Simulation summary

NbBSe (space group R3̄m) by HSE06+D3(BJ) → wavenumber of the lowest-lying optical phonon at the Brillouin zone centre (negative if imaginary) 111.6 cm⁻¹